Calculated properties

Q: What does rev-vdW-DF2 give for Mg4ZnIn5 (space group P-1) (remark: doubtful: it includes the strain energy of another functional's geometry)?
A: The ΔHf is -0.02 eV/atom.

Task: estimate the r2SCAN+rVV10 result for Pt3TeSe5 (space group R3) (remark: doubtful: it includes the strain energy of another functional's geometry).
Answer: ΔHf -0.44 eV/atom

Task: estimate the PET-OMat-S (machine-learned potential) result for Rb2YScS4 (space group P-3m1).
Answer: ΔHf -1.79 eV/atom

Task: estimate the r²SCAN result for CrMoB (space group P4/nbm).
Answer: ΔHf -0.23 eV/atom